Computed values

With r²SCAN with semicore states, we obtain for an In atom (bonded to 6 O at 2.13 to 2.28 Å) in amorphous In-Ga-Zn-O (In:Ga:Zn = 3:2:1) (quenched structure 3, no defects) (remark: such values missed their lab check, which had only other elements; a learned potential made the glass) a ¹¹⁵In nuclear quadrupole coupling constant (C_Q) of -116 MHz. Calculations on an In atom (bonded to 6 O; 3.28 Å from the defect) at an O vacancy (charge 0; the missing O was bonded to 1 In, 1 Ga and 2 Zn; nearest metals Ga at 1.3 Å, Zn at 1.8 Å, Zn at 1.9 Å, In at 2.4 Å and In at 3.3 Å) in amorphous In-Ga-Zn-O (In:Ga:Zn = 2:3:1) with DFT (r2SCAN) (remark: such values missed their lab check, which had only other elements; a learned potential made the glass) yield a ¹¹⁵In nuclear quadrupole coupling constant (C_Q) of 87 MHz and a η (EFG) of 0.42. Calculations on an In atom (bonded to 6 O; 3.74 Å from the defect) at two interstitial H from a split H2 (charge 0; as one H on metal and a hydroxyl; the metals nearest to either H are Zn at 1.6 Å, Zn at 2.4 Å, In at 2.5 Å, Zn at 2.6 Å and In at 2.7 Å) in a-In-Zn-O (cation ratio In:Zn = 2:1) with DFT (r2SCAN) (remark: such values missed their lab check, which had only other elements; a learned potential made the glass) yield a ¹¹⁵In nuclear quadrupole coupling constant (C_Q) of 148 MHz and a η (EFG) of 0.86. Calculations on an In atom (neighbours O at 2.15, 2.20, 2.26, 2.32 and 2.38 Å; H at 1.80 Å; nearest metal In at 3.33 Å; 1.8 Å from the defect) at an O vacancy holding one H (charge +1; as H on metal; the missing O was bonded to 4 In; nearest metals In at 2.0 Å, In at 2.4 Å, In at 2.5 Å, In at 2.6 Å and In at 3.4 Å) in In2O3 with an amorphous structure with LAK on r²SCAN geometries (remark: such values missed their lab check, which had only other elements; a learned potential made the glass) yield a ¹¹⁵In nuclear quadrupole coupling constant (C_Q) of -327 MHz and a η (EFG) of 0.57. With LAK on r²SCAN geometries, we obtain for an In atom (bonded to 5 O; to 6 O without the defect; 2.69 Å from the defect) at an O vacancy (charge 0; the missing O was bonded to 4 In; nearest metals In at 1.8 Å, In at 2.0 Å, In at 2.4 Å, In at 2.7 Å and In at 3.9 Å) in amorphous In-Ga-Zn oxide (In:Ga:Zn = 10:1:1) (remark: such values missed their lab check, which had only other elements; a learned potential made the glass) a ¹¹⁵In nuclear quadrupole coupling constant (C_Q) of 218 MHz. Calculations on an In atom (bonded to 6 O at 2.07 to 2.24 Å) in a-In-Ga-O (cation ratio In:Ga = 2:1) (quenched structure 4, no defects) with LAK on r²SCAN geometries (remark: such values missed their lab check, which had only other elements; a learned potential made the glass) yield a ¹¹⁵In nuclear quadrupole coupling constant (C_Q) of 210 MHz. With HSE06 on r²SCAN geometries, we obtain for an In atom (neighbours O at 2.11, 2.12, 2.14, 2.17, 2.21 and 2.57 Å; nearest metal In at 3.22 Å; 2.6 Å from the defect) at interstitial H (charge +1; as a hydroxyl; nearest metals Ga at 2.4 Å, In at 2.6 Å, In at 2.7 Å, In at 2.8 Å and In at 3.1 Å) in amorphous In-Ga oxide (In:Ga = 3:1) (remark: such values missed their lab check, which had only other elements; a learned potential made the glass) a ¹¹⁵In nuclear quadrupole coupling constant (C_Q) of -151 MHz and a η (EFG) of 0.41.